## Ti₂AlC (P6₃/mmc, #194), vacancy-assisted zirconium migration, substitutional on the Al site, paired with V_Al
r²SCAN results
net Bader charge of the Zr atom in the transition state: 0.02 e
Zr magnetic moment at the saddle point: 0 Bohr magnetons
relaxation volume ΔV_rel at the transition state: 4.9 Å^3
nearest zirconium-titanium distance at the transition state: 2.65 Å
nearest zirconium-aluminum distance at the transition state: 2.91 Å